Computed values

molybdenum cluster containing 4 atoms, supported on rhodium(111), without surface reaction; r²SCAN+rVV10 (remark: this method missed its lab check; rests on an intact structure that is metastable against reacting with the surface; the slab's magnetism may be an artefact); energy of the heaped or upright form less the flat-lying form 1.53 eV
low-density amorphous InGaZnO₄ (4.75 g/cm³), O atom (bonded to 1 In and 2 Zn at 1.88 to 2.01 Å), defect-free, melt-quenched sample 2; HSE06 on r²SCAN geometries (remark: such values missed their lab check; a learned potential made the glass); quadrupole coupling C_Q of ¹⁷O 5.33 MHz
the gas-phase dissociative ionization e⁻ + Pt(acac) → Pt⁺ + acac + 2 e⁻, acac: acetylacetonato; PBE0-D3(BJ)//ωB97X-D3(BJ) (remark: not checked against measurements; includes a large, rough spin-orbit shift); thermochemical threshold energy at 0 K 11.84 eV
amorphous In-Ga-Zn-O (In:Ga:Zn = 3:1:2), Ga atom (bonded to 4 O; 3.48 Å from the defect) at interstitial H (charge +1; as a hydroxyl; nearest metals Zn at 2.3 Å, Zn at 2.4 Å, In at 2.6 Å, In at 2.6 Å and In at 2.8 Å); LAK on r²SCAN geometries (remark: such values missed their lab check; a learned potential made the glass); quadrupole coupling C_Q of ⁷¹Ga 17.3 MHz
Zr5Al4 (P63/mcm), r2SCAN structure; PBEsol + Boltzmann transport with a constant mean free path (remark: the same calculation in r2SCAN missed its lab check; so anisotropic that a polycrystal's value can lie far from the mean); apparent carrier density from the size of the mean Hall coefficient at 295 K 1.82 ×10²² cm⁻³; Hall mobility at 295 K per nm of mean free path 1.81 cm²/(V s)
wurtzite indium mononitride (P6₃mc), substitutional Y impurity at the In site, each chemical potential set to the energy per atom of the pure element; r²SCAN with HSE06 band edges (remark: an unsure finite-size correction; not checked against measurements); formation energy with Fermi level in mid gap -3.10 eV; most stable charge with Fermi level in mid gap 0.00 e
product adduct in the gas-phase ligand-exchange reaction of MoO₂Br₂ with AlH₃ to give MoH(O)₂Br and AlH₂Br, singlet spin state; PW6B95-D3(BJ)//ωB97X-D3(BJ) (remark: not checked against measurements); enthalpy at 298 K relative to the separated reactants -150.6 kJ/mol
ordered Hf₀.₅Zr₀.₅O₂ (Pc), defect pair of an interstitial H atom and a substitutional Al impurity at the Hf site, polar orthorhombic phase, Hf and Zr in alternate (001) planes, charge -2, C1 symmetry, local vibrational mode: the highest of 3; r2SCAN; share of the mode's kinetic energy (on the defect's H) 0.98